Computed values

MgY2HfO6 [P21/c]
functional: PBEsol
lowest optical phonon at the zone centre (negative if imaginary): 77.22 cm⁻¹

(100)-oriented Pd4Ge surface [Cmmm], slab thickness = 6.0 Å
functional: mBEEF
work function: 4.83 eV

Cd2Ba2SeS3O16 [P1]
functional: r2SCAN
volume: 13.8 Å³/atom

Mo11W [Immm]
functional: TPSS
density of states within about 0.4 eV of the Fermi level: 0.637 states/eV per atom

Al4Ga2P3Sb3 [P-4m2]
functional: LDA
remark: doubtful: it includes the strain energy of another functional's geometry
formation energy: -0.26 eV/atom

MoZnF6 [C2/m], freestanding sheet, 1L
functional: rVV10
cleavage energy: 0.29 J/m2

Hg3BeS4 [P-43m]
functional: MVS
hole mass (harmonic mean over directions): 0.944 m_e

Ga4ZnIr [I4/mcm], neutral interstitial H, pure-element reservoirs, 24-atom supercell
functional: PBEsol
formation energy: 0.18 eV

TeO3 [C2/m], sheet, 1 layer
functional: r2SCAN+rVV10
ionization energy: 9.64 eV

Nb3B4 [C2/m], substitutional Na impurity at the Nb site (12-fold site), sublattice concentration 1/15
functional: PET-MAD-S 1.6 (machine-learned potential)
substitution energy: 3.02 eV

(100)-oriented NiCo3 surface [Pmmn], slab thickness = 6.0 Å
functional: PBEsol
surface energy: 2.54 J/m2

Ru2CaGeAs [I4mm]
functional: r2SCAN+rVV10
theoretical band gap: 0.00 eV